DFT results

Gd–Ti co-doped polar o-phase ZrO2 (Pca2_1) with Gd on 6.25% and Ti on 3.12% of cation sites, compensated by vacancies on 1.56% of O sites, zero stress, single Zr29Gd2TiO63 SQS cell, homogeneous polarization switching with polar and spacer layers interchanged; PBEsol (remark: not checked against measurements); polarization reversal barrier: 19.8 meV per formula unit; ΔE(reversed − initial), same dopant site occupancy: 8.6 meV per formula unit; P_s along c (ΔP/2): 47.4 μC/cm²
bare CoSi2(111) slab whose topmost trilayer is Si–Co–Si, C atom (in C2H5; bonded to 2 H and C, and to Si of the surface) of reacted ZnEt2 (split into C2H5Zn (on Co and Si) and C2H5 (on Si)), surface concentration Γ = 0.91 nm⁻²; r2SCAN on r2SCAN+rVV10 geometries (remark: other products may be lower); ground-state QTAIM charge of C: -0.64 e; q_Bader(C) with the core hole (hole charge included): -1.34 e; extra electrons in the adsorbate's Bader volumes with the core hole relative to the ground state (overestimate of charge transfer): 0.49
S substituting for Al at the Σ9 (221)[1-10] symmetric tilt grain boundary in CsCl-type NiAl, 1.35 solute atoms per nm²; LAK + Landauer transport (remark: the same calculation in r2SCAN missed its lab check on pure metals' clean boundaries; a lower structure may exist; may not be converged); increase in resistance-area product over the clean boundary: -0.030 fΩ m²; area-specific resistance: 1.15 fΩ m²; electron reflection coefficient R (mean): 54.9 %; Landauer–Büttiker conductance per unit area: 0.4775 ×10¹⁵ S/m²
clean Mo(110), reaction MoCl5 → MoCl4* + Cl* at a full inhibitor layer of isopropanol (bound by iPrOH → C3H7O* + ½ H2; 3.9 per nm²), at a gas pressure of 10 Pa, in a 1.54 nm² simulation cell; transition-state theory on optB88-vdW//r2SCAN+rVV10 (remark: not checked against measurements; other bonds change too; the inhibitors move aside, over an unknown barrier; with estimated vibrations); log10(k_rev/s⁻¹) at 400 °C: 11.8; log10(forward TOF / s⁻¹) at 400 °C, without the back reaction: 4.1
chlorine-terminated Si(001)-2×1 surface, reaction PH3(g) + Cl* → PH2* + HCl(g) (exchange with a surface group; the two bonds swap partners) at a surface Ge atom next to Si, 2.36 nm² supercell; ωB97M-V//r2SCAN+rVV10 with a CCSD(T) cluster correction (remark: not checked against measurements; includes a rearrangement after desorption); energy cost of desorbing the gaseous product from the surface: -0.27 eV
adsorbate cyclo[C(CH3)CH2CH2CHCH] on an Al3Sc(111) slab with Al and Sc both in the terminating layer; r2SCAN+rVV10//rev-vdW-DF2 (remark: the same calculation in rev-vdW-DF2 missed its lab check); formation energy relative to CH4(g) and H2(g): 5.61 eV
the gas-phase reaction GaI3 + H2O → GaI2(OH) + HI; CCSD(T)//PBE0-D3(BJ) (remark: not checked against measurements; the saddle lies below the separated products; the barrier from the reactants' complex may be much higher); enthalpy of activation at 298 K (one step, relative to separated reactants): 56.4 kJ mol⁻¹
gas-phase SnFBr2 fragmenting into SnFBr and atomic bromine; ωB97M-V//ωB97X-D3(BJ) (remark: not checked against measurements); bond dissociation energy (BDE) at 0 K: 1.21 eV
isolated system of one neutral fluorine atom and one neutral tungsten atom, lowest-energy spin-unrestricted solution found; scalar-relativistic r2SCAN; expectation value of the S² operator with the atoms 0.5 Å apart: 0.75; expectation value of the S² operator with the atoms 0.6 Å apart: 0.75; expectation value of the S² operator with the atoms 0.7 Å apart: 0.75; expectation value of the S² operator with the atoms 0.8 Å apart: 0.75; expectation value of the S² operator with the atoms 0.9 Å apart: 0.76; expectation value of the S² operator with the atoms 1 Å apart: 0.76
SiH4/α-Al2O3(1-102), hydroxylated (terminal OH: 4.1 nm⁻², bridging OH: 4.1 nm⁻²), undissociated, 0.82 molecules/nm²; HSE06-D3//r2SCAN+rVV10 (remark: not checked against measurements); adsorption energy (negative if bound): -0.60 eV
Rh substituting for Al at the coincidence interface of RhAl(110) with O-terminated α-quartz SiO2(0001), one antisite atom per 1.25 nm², matched at 10:6 surface cells, rotated by 0°, SiO2 strained by 0.9% and -1.1%; r²SCAN (remark: not checked against measurements; an idealized interface, with no sites tried inside the SiO2; the partner has distorted; the conductor would break within itself first; the fracture surfaces are metastable; the bare oxygen-rich face may have a lower form); free-surface segregation energy of an antisite atom in RhAl, segregated to the RhAl fracture surface (negative if bound): -1.60 eV
the gas-phase reaction TiCl3 → TiCl2 + Cl; a collision-limit estimate on CCSD(T)//PBE0-D3(BJ) with Lindemann falloff (remark: not checked against measurements); log k upper limit (base 10, k in s⁻¹) at 300 °C and 100 Pa N2: -25.8